{"compound": "NiSb2O6", "space_group": "Cmmm", "method": "PBEsol+DMFT", "largest screened d-shell local moment in the paramagnetic phase [Bohr magnetons]": 1.858, "highest instantaneous on-site magnetic moment of the d electrons [Bohr magnetons]": 1.898}